tetragonal RuV4W (P4/mmm, #123)
functional: PET-OMat-S (machine-learned potential)
volume: 14 Å³/atom